First-principles data

Formula  Symmetry  Functional  Result  measured
Ti₂CuSn  P4/mmm  DFT-HSE06  E_f -0.2 eV atom⁻¹  -
BaY₂O₄  Cmcm  DFT-PBEsol  G_Hill 57.70 GPa; Hill-averaged Young's modulus 149.8 GPa; Voigt-Reuss-Hill Poisson ratio ν_VRH 0.298; polycrystalline longitudinal sound velocity 5.868 km/s; shear sound speed (polycrystalline) 3.148 km/s  BaY2O4 (orthorhombic, Pnma): Young's modulus 108 GPa
NaAgCdSiO₄  I4̄  RPA@r²SCAN  E_f -1.9 eV atom⁻¹  -
Mo₄N₃  I4/mmm  DFT-HSE06  lowest ω_opt(Γ) (< 0 if imaginary) -372.6 cm^-1  -